The (110) surface of HfNbMnCo (space group No. 216) (thickness t = 8.7 Å) was studied in DFT-r2SCAN, where its average nearest-neighbor distance equals 2.591 Å, its extent of the slab's atomic coordinates along the surface normal equals 6.809 Å and its minimum interatomic distance equals 2.527 Å.
VFePtPd (space group No. 119) was studied in DFT-r2SCAN (remark: doubtful), where its formation enthalpy equals -0.35 eV per atom.